## triclinic silver magnesium chromium fluoride AgMg₃Cr₈F₄₈ in P1̄
r2SCAN+U+rVV10 results
average volume per atom: 12.0 Å³/atom

## tetragonal lithium magnesium cadmium phosphide Li₂MgCdP₂ in P4̄m2, (100) surface
band alignment (HSE06, as a correction to r2SCAN+rVV10) results
remark: about 0.5 eV more on a face of like energy
depth of the valence band edge below the water oxidation level at pH 7 with the HSE06 hybrid functional: -0.71 eV
HSE06 limiting driving force for water splitting at pH 7 on the most stable surface: -0.71 eV